compound	case	functional	height of N above the clean surface's top atoms [Å]	distance from N to the nearest Ru [Å]	distance from N to the nearest other N of the layer [Å]	Bader charge of N [e]
the transition state for diffusion of N into the Ru(10-11) surface	the most weakly bound atom of an adsorbed layer of 4.5 N atoms/nm² (3 per cell), with the others left on the surface, between its most stable site on the surface and that up to 2.15 Å deep	rev-vdW-DF2	-0.23	1.84	3.64	-0.96